We ran hybrid DFT (HSE06) on an O3≡Si• dangling bond near the SiO$_2$/Si$_{0.5}$Ge$_{0.5}$(001) interface, with the Si$_{0.5}$Ge$_{0.5}$ pseudomorphically strained to Si (3.6 Å into the amorphous SiO2 from interface 2, total charge 0, reaction: Si-H + HF → Si-F + H2) (remark: one path at one site in one model; the reactants have a lower arrangement; not checked against measurements) and found that its energy of the initial state relative to the neutral passivated site alone and HF in the gas is 0.23 eV.